Within PBEsol + Boltzmann transport with a constant relaxation time, Heusler LuCu2In (Fm-3m) (r2SCAN structure) (remark: the same calculation in r2SCAN missed its lab check on Hall coefficients for a constant mean free path; the mean Hall coefficient's sign depends on the scattering that is assumed) is found to have an ordinary Hall coefficient R0 in the weak-field limit at 295 K (negative for electron-like carriers) of -0.038 ×10⁻¹⁰ m³/C.

Within binary-encounter-Bethe (BEB) theory on Hartree-Fock orbitals with an ωB97M-V threshold, gaseous In(CF3)2 (name: bis(trifluoromethyl)indium) (remark: not checked against measurements) is found to have a total EI cross section (10 eV) of 0.117 Å², a total EI cross section (12 eV) of 0.329 Å², a total EI cross section (15 eV) of 0.755 Å², a total EI cross section (20 eV) of 1.78 Å², a total EI cross section (30 eV) of 4.94 Å² and a total EI cross section (50 eV) of 9.04 Å².

(ethylcyclopentadienyl)(pyrrolyl)ruthenium adsorbed on a full inhibitor layer of acetic acid (bound by AcOH + OH* → C2H3O2* + H2O; 3.4 per nm²) on non-crystalline SiO2 with 4.1 surface OH groups per square nanometer (1.45 nm² surface unit cell, gas-phase pressure of 10 Pa) was studied in transition-state theory on optB88-vdW//r²SCAN+rVV10 (remark: not checked against measurements; one patch of a glass that a learned potential made; the slab has a lower form; with estimated vibrations), where its log10 θeq of the intact molecule at 250 °C, neglecting reactions equals -5.5.

gaseous [Sc(tBu)3]2 was studied in PBE0-D3(BJ) (remark: a species has a lower, rearranged form), where its electric dipole moment equals 0.76 D, its highest occupied molecular orbital (HOMO) energy equals -5.70 eV, its calculated HOMO–LUMO gap equals 4.97 eV, its zero-point energy (ZPE) equals 1899.4 kJ/mol, its standard molar entropy S°_m(298 K) equals 931 J/(mol K) and its wavenumber of the strongest IR-active mode in the harmonic approximation equals 2963 cm^-1.

Within HSE06 on r²SCAN geometries, an O atom (bonded to 1 In and 2 Ga; 2.83 Å from the defect) at an O vacancy (charge +2; the missing O was bonded to 2 In and 1 Ga; nearest metals In at 2.1 Å, In at 2.5 Å, Ga at 2.6 Å, Ga at 3.2 Å and Zn at 3.6 Å) in low-density a-InGaZnO4 model with ρ = 5.53 g·cm⁻³ (remark: such values missed their lab check; a learned potential made the glass; includes a lasting rearrangement of the glass) is found to have a ¹⁷O quadrupole coupling C_Q (eQV_zz/h) of 5.67 MHz.

wz-AlN:Mg,V with 33.3% Mg and 16.7% V as percentages of all cation sites (σ = 0, monodomain, single SQS configuration, Al24Mg16V8N48) was studied in r²SCAN (remark: not checked against measurements), where its second-order elastic constant C11 equals 287 GPa, its second-order elastic constant C12 equals 122 GPa, its second-order elastic constant C13 equals 107 GPa, its second-order elastic constant C33 equals 201 GPa and its second-order elastic constant C44 equals 87 GPa.

Within HSE06 on r²SCAN+rVV10 geometries, wurtzite AlN with Cr on 16.7% of the cation sites (stress-free, one quasi-random Al40Cr8N48 cell, lowest unconstrained path found for polarization reversal in 48 formula units) (remark: not checked against measurements; an electronic state is unsure) is found to have a polarisation switching barrier of 75.4 meV per formula unit.

Within r²SCAN+rVV10, tetragonal (P42/nmc) ZrO2 with La on 6.25% of the cation sites and V on 6.25% of the cation sites (stress-free, one quasi-random Zr28La2V2O64 cell) (remark: not checked against measurements) is found to have a BH of 180 GPa and a shear modulus G (VRH) of 48 GPa.

Within LAK, BaRh2Ge2 (I4/mmm) (r2SCAN lattice parameters and atomic positions) is found to have an areal ballistic conductance for transport normal to the (001) plane of 0.269 ×10¹⁵ S/m², an areal ballistic conductance for transport normal to the (100) plane of 0.203 ×10¹⁵ S/m², an areal ballistic conductance for transport normal to the (110) plane of 0.208 ×10¹⁵ S/m², an areal ballistic conductance for transport normal to the (101) plane of 0.229 ×10¹⁵ S/m² and an areal ballistic conductance for transport normal to the (111) plane of 0.218 ×10¹⁵ S/m².

The reaction Cl* + H* → HCl(g) (recombinative desorption) at the two atoms of one dimer (Ge-Cl and Si-H) on Ge(001)-(2×1) with all other surface sites capped by H (A = 2.56 nm² per surface cell) was studied in transition-state theory on RPBE//r²SCAN+rVV10 (remark: r2SCAN+rVV10 missed its lab check on barriers; the products lie above the transition state; the saddle may be that of another motion), where its log10(k/s⁻¹) at 300 °C equals -2.8, its log10(k/s⁻¹) at 400 °C equals -0.2 and its log10(k/s⁻¹) at 500 °C equals 1.7.

the reaction CCHCHCHCCHC* → CCHCCHCHCC* + H* on Ru(10-11) was studied in harmonic transition-state theory on r²SCAN+rVV10//rev-vdW-DF2 (remark: the same calculation in rev-vdW-DF2 missed its lab check on barriers), where its log10 of the forward rate coefficient in s⁻¹ at 200 °C equals 5.4, its log10 of the forward rate coefficient in s⁻¹ at 300 °C equals 6.8, its log10 of the forward rate coefficient in s⁻¹ at 400 °C equals 7.8 and its log10(k_rev/s⁻¹) at 300 °C, per site at unit coverages equals 6.0.

An In atom (neighbours O at 2.08, 2.12, 2.19, 2.29 and 2.40 Å; nearest metal Zn at 3.35 Å; 4.86 Å from the defect) at an O vacancy (charge +1; the missing O was bonded to 1 Ga and 3 Zn; nearest metals Ga at 1.8 Å, Zn at 1.9 Å, Zn at 2.4 Å, Zn at 2.4 Å and Zn at 3.3 Å) in amorphous In-Ga-Zn-O (In:Ga:Zn = 2:1:3) was studied in HSE06 on r²SCAN geometries (remark: not checked against measurements; a learned potential made the glass; it may ionize in a larger cell; this method's Ga and In couplings were 30 to 70% too small in two measured radicals; the isotropic part lacks core polarization; this form is never the stable one in HSE06), where its ¹¹⁵In Fermi contact hyperfine coupling equals 83.0 MHz, its weakest principal hyperfine coupling to the indium-115 nucleus equals 80.0 MHz, its ¹¹⁵In hyperfine coupling tensor principal component (intermediate in magnitude) equals 80.0 MHz and its largest-magnitude principal value of the ¹¹⁵In hyperfine tensor equals 88.0 MHz.

gaseous Ge(dmap) (name: (1-dimethylamino-2-propoxo)germanium) was studied in ωB97M-V//ωB97X-D3(BJ) (remark: not checked against measurements), where its adiabatic IP equals 5.17 eV.

a freestanding (011)-oriented ZrO2 thin film 8 cation layers thick, cut from the ferroelectric orthorhombic Pca2_1 phase (polar axis: c, cell area: 38 Å², adsorbed H2O: 4 per face, H⁺ moved from positive to negative face: 1) was studied in LDA on r²SCAN+rVV10 geometries (remark: not checked against measurements; some molecules are loosely bound and turn easily; sensitive to the arrangement of H), where its vacuum level difference between the polar faces (positive minus negative) equals 0.85 eV.

Within r²SCAN+rVV10//rev-vdW-DF2, the reaction Ru(Cp)* → Ru(cyclo[CCHCHCHCH])* + H* on Ru/Si-terminated CsCl-type RuSi(110) (remark: the same calculation in rev-vdW-DF2 missed its lab check) is found to have an activation barrier relative to the adsorbed reactant of 1.54 eV.

Ru(cyclo[C(CHCH3)CHCHCHCH])(EtCp) adsorbed on Al-terminated RuAl(100) was studied in RPBE//rev-vdW-DF2 (remark: the same calculation in rev-vdW-DF2 missed its lab check; a bond is so stretched that an adsorbate may be little more than its pieces), where its formation energy with Ru(s), CH4(g) and H2(g) as reference states equals 16.37 eV.